{"compound": "Sr2Rh3PtGe4", "space_group": "P-4m2", "method": "DFT (r2SCAN)", "elastic stiffness constant C11 [GPa]": 146, "elastic stiffness constant C12 [GPa]": 87.9, "elastic stiffness constant C13 [GPa]": 102, "elastic stiffness constant C33 [GPa]": 148, "elastic stiffness constant C44 [GPa]": 50.3, "elastic stiffness constant C66 [GPa]": 9.3}
{"compound": "MgHfZr₂C", "space_group": "P4/mmm", "method": "DFT (r2SCAN)", "principal EFG component Vzz at the C site [×10²¹ V/m²]": -0.08, "EFG asymmetry parameter η at the C site": 0.00}
{"compound": "Sc₄AsP₃", "space_group": "Cmmm", "method": "DFT (r2SCAN)", "ε1 at 633 nm": 8.0, "imaginary part of the dielectric function at 633 nm": 14}
{"compound": "HfZrPd2", "space_group": "Amm2", "method": "DFT (r2SCAN)", "principal EFG component Vzz at the Hf site [×10²¹ V/m²]": 3.36, "EFG asymmetry parameter η at the Hf site": 0.79, "size of the Hf NMR quadrupolar coupling CQ [MHz]": 274, "highest ν_NQR(Hf) [MHz]": 54.7, "principal EFG component Vzz at the Zr site [×10²¹ V/m²]": 2.27, "EFG asymmetry parameter η at the Zr site": 0.48}
{"compound": "Ti3TaCo4", "space_group": "R-3m", "method": "DFT (r2SCAN)", "interband ε2 at 0.5 eV": 52, "interband ε2 at 0.75 eV": 30, "interband ε2 at 1 eV": 14, "interband ε2 at 1.25 eV": 12, "interband ε2 at 1.5 eV": 14, "interband ε2 at 2 eV": 18}
{"compound": "Zn₂Ga₈Al", "space_group": "C2/m", "method": "DFT (r2SCAN)", "remark": "elastically unstable", "elastic stiffness constant C11 [GPa]": 101, "elastic stiffness constant C12 [GPa]": 42.5, "elastic stiffness constant C13 [GPa]": 53.6, "elastic stiffness constant C22 [GPa]": 73.4, "elastic stiffness constant C23 [GPa]": 43.1, "elastic stiffness constant C33 [GPa]": 86.4}
{"compound": "K4P2S6·4H2O", "space_group": "P21/c", "method": "DFT (r2SCAN)", "conduction-band density-of-states effective mass [m_e]": 1.5, "effective density of states for electrons at T = 300 K [cm^-3]": 4.5e+19, "energy offset of the second conduction band from the first [eV]": 0.02, "mh [m_e]": 4.5, "hole density-of-states effective mass [m_e]": 6.5, "effective density of states at the valence band edge at 300 K [cm^-3]": 4.2e+20}
{"compound": "MgZnSn", "space_group": "P6₃mc", "method": "DFT (r2SCAN)", "shear modulus of elasticity [GPa]": 21.2, "Young's modulus [GPa]": 56.4, "Poisson's ratio σ": 0.33, "density [g/cm^3]": 5.46, "bulk modulus [GPa]": 55.7, "universal anisotropy factor AU": 0.79}
{"compound": "La₃As₂Te", "space_group": "Immm", "method": "r2SCAN+rVV10", "Drude plasma frequency [eV]": 3.52, "rms band velocity at the Fermi level [×10⁵ m/s]": 6.70, "ρ0 × λ [×10⁻¹⁶ Ω m²]": 26.9, "minimum plasma frequency [eV]": 3.37, "Drude plasma energy (maximum over directions) [eV]": 3.64, "ρλ product along the best axis [×10⁻¹⁶ Ω m²]": 25.7}
{"compound": "Na₂LiY₃Se₆", "space_group": "C2/m", "method": "r2SCAN+rVV10", "energy separation between the two highest valence bands [eV]": 0.00}
{"compound": "CrZn₆", "space_group": "Fm3̄m", "method": "DFT (r2SCAN)", "interband ε2 at 0.5 eV": 48, "interband ε2 at 0.75 eV": 32, "interband ε2 at 1 eV": 36, "interband ε2 at 1.25 eV": 43, "interband ε2 at 1.5 eV": 42, "interband ε2 at 2 eV": 31}
{"compound": "TiRuRhSb", "space_group": "I4̄m2", "method": "DFT (r2SCAN)", "n(Sb 5s) per atom summed over filled states": 1.4, "centroid of the occupied Sb 5s PDOS (EF = 0) [eV]": -11.41, "n(Sb 5p) per atom summed over filled states": 3.4, "centroid of the occupied Sb 5p PDOS (EF = 0) [eV]": -5.24}
{"compound": "Zr(NH₃)F₄", "space_group": "P1̄", "method": "r2SCAN+SOC", "VB spin splitting [meV]": 0.00, "spin-splitting coefficient αVB [eV Å]": 0.00, "conduction band spin-splitting energy [meV]": 0.00, "conduction-band spin-splitting coefficient α [eV Å]": 0.00}
{"compound": "Y₆Pd₅Zn", "space_group": "Cmmm", "method": "DFT (r2SCAN)", "electronic DOS at the Fermi energy [per eV per atom]": 0.64}
{"compound": "NiPt₉In₂", "space_group": "P4/mmm", "method": "DFT (r2SCAN)", "shortest Ni–Pt distance [angstrom]": 2.71, "minimum Pt–Pt interatomic distance [angstrom]": 2.71, "shortest Pt–In distance [angstrom]": 2.81}
{"compound": "C₁₀H₂₄BrN₂NaO₅", "space_group": "C2", "method": "r2SCAN+rVV10", "bulk modulus B0 [GPa]": 20}